Crystal & System & Functional & Atomic-sphere magnetic moment of the SiF group at t = 9.45 fs [μB] & Atomic-sphere magnetic moment of the SiF group at t = 20.08 fs [μB] & Atomic-sphere magnetic moment of the SiF group at t = 33.8 fs [μB] & Atomic-sphere magnetic moment of the SiF group at t = 50.38 fs [μB] & Atomic-sphere magnetic moment of the SiF group at t = 68.99 fs [μB] & Atomic-sphere magnetic moment of the SiF group at t = 91.88 fs [μB] \\
\hline
H/Si(111) (initially one H atop each surface Si) with 7.8 × 10¹⁴ cm⁻² of the H replaced by F & recoil ejection of SiF from the surface, 7.607 eV center-of-mass recoil of SiF along the outward normal, with its Si atom 1.61 Å below the highest atom and 3 Si-Si bonds to the substrate, cell area 1.15 nm², T = 0 K, one trajectory & r2SCAN molecular dynamics & 0.00 & 0.00 & 0.20 & 0.08 & 0.10 & 0.17 \\